DFT results

At the ωB97M-V//ωB97X-D3(BJ) level, PbF2⁻ formation by gas-phase elimination of atomic O from PbOF2⁻ (remark: not checked against measurements) shows a ΔE of dissociation at 0 K of 3.33 eV.